Computed values

At the r²SCAN+rVV10 level, a gain peak (mostly the symmetric C-H stretch of CH3 bonded to Si) in the infrared difference spectrum (after less before, reacting groups only, field normal to the surface, 20 cm-1 line width) of the step SiH3CH3(g) → SiH2CH3* + H* (at an adatom and the nearest rest atom (bare Si and bare Si)) on clean Si(111)-2×2 with adatoms (simulation cell of 1.5 nm²) (remark: not checked against measurements; this method's intensities are noisy on Si and Ge, and weak ones by twofold or more; the product may have lower forms) shows an integrated absorption intensity A gained per cell, as for one IR line of equal height of 1.5 km/mol.
According to r²SCAN + T-matrix and Boltzmann transport, P on Si's site in 3C-SiC (space group F-43m) (charge +1, no free-carrier scattering) (remark: this method missed its lab check on dopants that give free carriers; the defect's scattering is probably a little low) has a defect concentration n<sub>d</sub> that lowers κ<sub>L</sub> by 10% at 300 K of 2.6e+20 cm^-3.
According to ωB97X-D3(BJ), the transition state of the gas-phase protolysis InCp + HCOOH → In(HCOO) + CpH (singlet path) has an incipient H–C bond distance of 1.40 angstrom and a MBO of the forming H–C bond of 0.45.
According to harmonic transition-state theory on r²SCAN+rVV10//rev-vdW-DF2, H atom transfer from adsorbed SiHN(CH<sub>3</sub>)<sub>2</sub> to the Si-terminated Mo<sub>3</sub>Si(110) surface, leaving SiN(CH<sub>3</sub>)<sub>2</sub>* (remark: the same calculation in rev-vdW-DF2 missed its lab check on barriers) has a 200 °C forward rate constant, log10(k/s⁻¹) of 10.5, a 300 °C forward rate constant, log10(k/s⁻¹) of 11.0 and a 400 °C forward rate constant, log10(k/s⁻¹) of 11.4.
According to HISS, Rh on Si's site in zinc-blende SiGe (space group F-43m) (an ordered alloy, net spin 1 μB at charge 0 and 0 μB at charge -1) (remark: the same atoms are lower as another defect; such values missed their lab check) has a vertical optical emission energy, conduction band to defect, charge 0 before capture of 0.22 eV, an E<sub>opt</sub> (vertical), electron photoionization to the conduction band from charge -1 of 0.63 eV, a vertical PL energy, valence band hole captured by the defect at q = -1 of 0.72 eV and a vertical photoionization energy for hole emission from charge state 0 of 1.13 eV.
According to harmonic transition-state theory on optB88-vdW//rev-vdW-DF2, C<sub>2</sub>H<sub>2</sub>* → 2 CH* on Al-terminated Al<sub>3</sub>Ti(110) (remark: the same calculation in rev-vdW-DF2 missed its lab check on barriers) has a 200 °C forward rate constant, log10(k/s⁻¹) of 6.4, a 300 °C forward rate constant, log10(k/s⁻¹) of 7.6, a 400 °C forward rate constant, log10(k/s⁻¹) of 8.5, a base-10 logarithm of the per-site reverse rate constant in s⁻¹ at 300 °C and unit coverages of 8.1 and a log10 of the probability of reaction per surface impingement from the gas at 300 °C of 0.0.
At the r²SCAN ΔSCF on r²SCAN+rVV10 geometries level, a surface Ru atom (bonded to 6 Al and 4 Ru, and to Cl of the adsorbate; level with the adsorbate-free surface's top heavy atom; one of 2 alike) beside reacted NbCl5 (split into Cl3Nb (on Al and Ru) and 2 × Cl (on Al and Ru)) on clean RuAl(110) slab (surface concentration Γ = 1.00 nm⁻²) (remark: its lab check passed, but had no case like this; other products may be lower) shows a binding energy offset of the ruthenium 3d5/2 photoemission peak from the substrate's own peak of 0.00 eV, an initial-state contribution to the Ru 3d5/2 core-level shift relative to the substrate peak of 0.09 eV and a core-hole screening contribution to the Ru 3d5/2 BE shift relative to the substrate signal of -0.09 eV.
At the B2GP-PLYP-D3(BJ)//ωB97X-D3(BJ) level, HfF<sub>2</sub>⁻ formation by electron attachment to gas-phase HfF<sub>3</sub> with loss of a neutral fluorine atom (remark: not checked against measurements) shows a thermochemical threshold at 0 K of 5.86 eV.
According to ωB97M-V//ωB97X-D3(BJ), B(CF<sub>3</sub>)Cl<sub>2</sub>⁻(g) → B(CF<sub>3</sub>)Cl⁻(g) + Cl(g) (remark: not checked against measurements; a ground state's spin is unsure) has a 0 K dissociation energy of 4.71 eV.
According to RPBE//rev-vdW-DF2, H atom transfer from adsorbed CH<sub>3</sub>C(CH<sub>2</sub>)CH<sub>2</sub> to the Al-terminated Al<sub>3</sub>Ta(110) surface, leaving CH<sub>3</sub>C(CH)CH<sub>2</sub>* has an activation energy from the adsorbed reactant of 1.47 eV.
According to r²SCAN molecular dynamics, one impact of a neutral 25 eV He atom on pristine tungsten (100) surface (incident along the normal, on a line that passes 0.46 Å from W at the top and 1.80 Å from W 1.5 Å below the top, slab at 0 K) (remark: one trajectory, not a mean) has a maximum depth reached by the incident He (zero at the highest slab atom, positive into the slab) of -0.85 angstrom, a closest-approach distance r<sub>min</sub> of the projectile to any tungsten atom of 1.02 angstrom and a peak recoil kinetic energy of any single W atom in the slab of 1.39 eV.
At the rev-vdW-DF2 on r²SCAN+rVV10 geometries level, one Pd atom on suspended single-layer 1T-PtS<sub>2</sub> with a closest-spaced pair of V_S, one per face (remark: not checked against measurements; the empty opening is metastable) shows an energy barrier for passing through the monolayer from the landing site of 2.17 eV.
At the r²SCAN with semicore states level, an In atom (bonded to 6 O at 2.09 to 2.39 Å) in a-In–Ga–Zn–O with cation ratio In:Ga:Zn = 2:1:3 (defect-free, melt-quenched sample 1) (remark: such values missed their lab check, which had only other elements; a learned potential made the glass) shows an indium-115 quadrupolar coupling C_Q of 127 MHz.
At the RPBE//r²SCAN+rVV10 level, the reaction 1/2 Cl2(g) → Cl(surface) on Cl-covered NiAl(110) at a coverage of 8.7 Cl atoms/nm², starting from the clean surface (cell area 0.92 nm²) (remark: r2SCAN+rVV10 missed its lab check) shows an average ΔE of reaction over the coverage range from zero to the present coverage of -1.51 eV and a mean energy change of the reaction on going from 4.3 nm⁻² to this coverage of -1.54 eV.
According to r2SCAN, an Ru atom inserted into amorphous Ru<sub>50</sub>Zr<sub>50</sub> (geometry-optimized from the largest cavities, site average) (remark: not checked against measurements; a learned potential made the glass) has a solution energy referenced to bulk Ru of -0.03 eV and a transition-state solution energy for the easiest hop, relative to bulk ruthenium of 1.10 eV.
According to r²SCAN+rVV10 on rescaled rev-vdW-DF2 geometries, one Sb atom in Mo(110) (substitutional site, top surface layer) (remark: the same calculation in rev-vdW-DF2 missed its lab check on pure metals) has an E<sub>form</sub>(Sb_Mo) with respect to SbH<sub>3</sub>(g) − 3/2 H<sub>2</sub>(g) and solid Mo of -3.47 eV and a seg. energy (ref. like site at depth 4.4 Å, negative favors this site) of -2.78 eV.